Calculations on a nearest-neighbor C_N–Sc_Al pair in 2H-aluminum nitride (charge 0, spin 1/2, about C3v symmetry, nucleus: N with 4 Al at 1.90 to 1.93 Å, 5.13 Å from the atom with the most spin) with r2SCAN on HSE06 geometries yield a ¹⁴N NQCC of 0.31 MHz and a Voronoi spin population of the atom of 0.004 electrons.